| formula | space group | theory | result |
|---|---|---|---|
| IrPt2Zn6 | C2/m | r²SCAN | G-modulus 56.3 GPa; modulus of elasticity in tension 150 GPa; Poisson's coefficient ν 0.33; density ρ 12.8 g/cm³; bulk modulus (K) 149 GPa; universal anisotropy index A^U 1.1 |
| RhAuSn4 | P4/mmm | r²SCAN | position of the reflectivity dip 450 nm; dip reflectance 54 % |
| Na2 Np1 Rh2 S6 | C2/m, monoclinic | r²SCAN | CBM effective mass 1.40 m_0 |
| FeNi | Pmma | r²SCAN | colour parameter L* 83; CIELAB a* -2; color parameter b* -1; CIELAB chroma C* 2 |
| Cu1 Ga1 Se1 Te1 | I2₁2₁2₁, orthorhombic | r2SCAN+rVV10 | CBM effective mass 0.09 m_0 |
| Bi2 Mg1 O6 Ti1 | R3, rhombohedral | r2SCAN shifted to the HSE06 gap | direct absorption onset at α = 1 μm⁻¹ 4.15 eV; calculated absorption threshold measured from the band-gap energy 0.13 eV; direct absorption onset at α = 10 μm⁻¹ 4.25 eV; α at 589 nm (direct transitions only) 0.00 per μm; ideal solar cell efficiency for a 0.5 μm thick absorber with direct absorption only 0.0 % |
| Ni2 Sc1 Sn1 | P6₃/mmc, hexagonal | r²SCAN | bare intraband plasma frequency ħω_p 4.34 eV; lowest bare plasma energy over all polarisations 2.99 eV; energy of the lowest-lying plasmon 14.34 eV; absorptance averaged over the solar spectrum in the opaque limit 45 %; light transmittance τv of a 10 nm layer 34 %; hyperbolic bandwidth 0.00 eV |
| Ca4 Cu5 Sn3 | Cm, monoclinic | r²SCAN | average QTAIM charge of Ca 1.37 e; average QTAIM charge of Cu -0.61 e; average QTAIM charge of Sn -0.81 e |
| Bi1 Co5 Sc12 | Immm, orthorhombic | r²SCAN | N(EF) including spin-orbit coupling 0.61 per eV per atom |
| Ba1 Ni2 Si2 | P4/nmm, tetragonal | r²SCAN | bare intraband plasma frequency ħω_p 4.68 eV; lowest bare plasma energy over all polarisations 2.25 eV; energy of the lowest-lying plasmon 12.05 eV; plasmonic FOM (−Re ε/Im ε) at 633 nm 0.15; absorptance averaged over the solar spectrum in the opaque limit 44 %; light transmittance τv of a 10 nm layer 35 % |
| Ba2Au15Sn2 | R-3m | r²SCAN | ε″ (interband, 0.5 eV) 103; ε″ (interband, 0.75 eV) 59; ε″ (interband, 1 eV) 43; ε″ (interband, 1.25 eV) 27; ε″ (interband, 1.5 eV) 19; ε″ (interband, 2 eV) 12 |
| YPd2Si2 | I4/mmm | r²SCAN | Si–Si nearest-neighbor distance 2.33 Å; Pd–Si nearest-neighbor distance 2.45 Å; Y–Si nearest-neighbor distance 3.15 Å |
| Ge1 Ni9 Sr2 | Cmmm, orthorhombic | r²SCAN | Ni 3d electron count per atom (filled states) 8.9; occupied Ni 3d band centre relative to EF -1.73 eV; Ge 4s electron count per atom (filled states) 1.5; occupied Ge 4s band centre relative to EF -9.44 eV; Ge 4p electron count per atom (filled states) 3.3; occupied Ge 4p band centre relative to EF -3.86 eV |
| Ag1 Ca1 Sr1 Zn1 | F-43m, cubic | r²SCAN | ε″ (interband, 3 eV) 6.8; ε″ (interband, 5 eV) 3.9 |
| YFePd6 | P4/mmm | r²SCAN | K0 156 GPa |
| Fe1 O6 Pa1 Ra2 | Fm-3m, cubic | r2SCAN+U | n-type DOS effective mass 18 m_0; effective DOS Nc (T = 300 K) 1.9e+21 per cm³; gap to the next-higher conduction band in the same spin channel 0.00 eV; hole eff. mass 1.9 m_0; mdh* 9.1 m_0; effective density of states for holes at T = 300 K 6.8e+20 per cm³ |
| Ca2AgGe3 | Fmmm | r²SCAN | ρλ along the worst axis 101 ×10⁻¹⁶ Ω m² |
| Rh2 Sc1 Zn1 | P4/mmm, tetragonal | r²SCAN | density of states at the Fermi level 0.33 per eV per atom |
| Al7 Cu2 Sc3 | R-3m, rhombohedral | r²SCAN | cell volume per atom 17 Å3/atom |
| Al1 O6 Sc1 V2 | P1, triclinic | r2SCAN+U | average Bader volume of Sc 8.3 Å^3; average Bader volume of Al 3.3 Å^3; average Bader volume of V 8.0 Å^3; average Bader volume of O 12.3 Å^3 |
| Ac1 As2 K1 Li2 | P-3m1, trigonal | r2SCAN+rVV10 | CBM effective mass 0.75 m_0 |
| Mo1 V1 Zn4 | F-43m, cubic | r²SCAN | ε″ (interband, 0.5 eV) 6.1; ε″ (interband, 0.75 eV) 24; ε″ (interband, 1 eV) 15; ε″ (interband, 1.25 eV) 20; ε″ (interband, 1.5 eV) 20; ε″ (interband, 2 eV) 28 |
| Br3 Ca3 P1 | I4₁32, cubic | r2SCAN+rVV10 | energy above the ground-state hull 0.0 meV per atom; cohesive energy per atom 4.14 eV atom⁻¹; density ρ 3.24 g/cm³ |
| Ag3 F9 Ge1 | C2/c, monoclinic | r²SCAN | Ge–F nearest-neighbor distance 1.78 Å; Ag–F nearest-neighbor distance 2.03 Å |
| Mn1 S1 Se1 | R3m, rhombohedral | r2SCAN+rVV10 | Mn 3d electron count per atom (filled states) 5.3; band center ε_3d − E_VBM of occupied Mn states -3.78 eV; Se 4p electron count per atom (filled states) 4.4; band center ε_4p − E_VBM of occupied Se states -3.35 eV; S 3p electron count per atom (filled states) 4.6; band center ε_3p − E_VBM of occupied S states -3.50 eV |
| Ca3Pt2Zn2As4 | P-3m1 | r²SCAN | density of states at the Fermi level 0.30 per eV per atom |
| In4 Rh2 Zr5 | Pbam, orthorhombic | r²SCAN | second-order elastic constant C44 72.5 GPa; second-order elastic constant C55 62.0 GPa; second-order elastic constant C66 59.2 GPa |
| Cl6 Li2 Mg1 Sr1 | R3, rhombohedral | r²SCAN | r2SCAN gap without SOC 6.31 eV |
| I4 Rb3 Tl1 | I4/mmm, tetragonal | r2SCAN+rVV10 | band center ε_5p − E_VBM of occupied I states -1.12 eV |
| Au3 Pd6 Pt1 | Pbam, orthorhombic | r²SCAN | Pd–Pd nearest-neighbor distance 2.77 Å; Pd–Au nearest-neighbor distance 2.78 Å; Pd–Pt nearest-neighbor distance 2.79 Å |
| B4 Ba1 Rh4 | P4₂/n, tetragonal | r²SCAN | Ba 5p electron count per atom (filled states) 5.9; occupied Ba 5p band centre relative to EF -12.80 eV; Rh 4d electron count per atom (filled states) 8.2; occupied Rh 4d band centre relative to EF -3.35 eV; B 2p electron count per atom (filled states) 2.4; occupied B 2p band centre relative to EF -4.32 eV |
| BaAg2Cl6 | Immm | r2SCAN+rVV10 | density of states at the Fermi level 0.33 per eV per atom |